Calculated properties

formula & method & smallest bond length between Al of the adsorbate and Cu of the surface [Å] & shortest Al-Al bond length at the adsorbate/surface interface [Å] & smallest bond length between N of the adsorbate and Al of the surface [Å] & intramolecular Al–N bond length of the adsorbed species [Å] & length of the longest C-N bond within the adsorbed species [Å] & intramolecular Al–Cl bond length of the adsorbed species [Å] \\
\hline
Al(N(CH3)2)Cl adsorbed on Al/Cu-terminated θ-CuAl2(101) & rev-vdW-DF2 & 2.37 & 2.77 & 2.02 & 1.97 & 1.50 & 2.15 \\